formula; system; theory; remark; O 1s XPS binding energy shift (initial-state approximation) referenced to the mean of all O sites in the defect-free film [eV]; O 1s binding energy shift in the initial-state approximation, relative to the same atom without the defect [eV]
a-GaZnO (Ga:Zn = 5:1); "O atom (bonded to 2 Ga and 1 Zn; 3.78 Å from the defect) at interstitial H (charge +1; as a hydroxyl; nearest metals Ga at 2.5 Å, Ga at 2.5 Å, Zn at 2.6 Å, Zn at 2.9 Å and Ga at 3.1 Å)"; DFT (r2SCAN); "not checked against measurements; a learned potential made the glass; without the cell's charged background, about 0.2 eV higher per unit of positive charge; with the core hole its sign may differ"; 0.33; 0.39
amorphous In-Ga oxide (In:Ga = 3:1); "O atom (bonded to 1 In and 2 Ga; 2.27 Å from the defect) at interstitial H (charge -1; as H on metal; nearest metals Ga at 1.7 Å, In at 1.7 Å, Ga at 2.6 Å, In at 2.9 Å and In at 3.4 Å)"; DFT (r2SCAN); "not checked against measurements; a learned potential made the glass; usually not the lowest form at this charge; includes a lasting rearrangement of the glass; without the cell's charged background, about 0.2 eV higher per unit of positive charge; with the core hole its sign may differ"; -0.33; -0.43
amorphous In-Ga-Zn-O (In:Ga:Zn = 1:1:2); "O atom (bonded to 2 Ga and 1 Zn; 2.97 Å from the defect) at an O vacancy holding one H (charge +1; as H on metal; the missing O was bonded to 2 Ga and 1 Zn; nearest metals Ga at 1.7 Å, Ga at 1.9 Å, Zn at 2.0 Å, In at 3.2 Å and Zn at 3.4 Å)"; DFT (r2SCAN); "not checked against measurements; a learned potential made the glass; without the cell's charged background, about 0.2 eV higher per unit of positive charge; with the core hole its sign may differ"; 0.03; 0.26
amorphous In-Ga-Zn-O (In:Ga:Zn = 2:1:2); "O atom (bonded to 2 In and 1 Ga; to 2 In, 1 Ga and 1 Zn without the defect; 2.76 Å from the defect) at an O vacancy (charge 0; the missing O was bonded to 3 In and 1 Ga; nearest metals Ga at 1.8 Å, In at 2.0 Å, In at 2.4 Å, In at 2.5 Å and Ga at 3.5 Å)"; DFT (r2SCAN); "not checked against measurements; a learned potential made the glass; with the core hole its sign may differ"; -0.07; -0.07